Calculated properties

Calculations on silicon substituting for lanthanum complexed with germanium substituting for lanthanum in A-La2O3 (charge -1, spin 1/2, about C1 symmetry, nucleus: La with 7 O at 2.32 to 2.75 Å, 3.86 Å from the atom with the most spin) with PBEsol on HSE06 geometries (remark: this charge is never the stable one; the isotropic part lacks core polarization) yield a ¹³⁹La isotropic hyperfine coupling constant of 12.0 MHz and an axial component T of the ¹³⁹La A-tensor (A∥ = a_iso + 2T) of 1.99 MHz.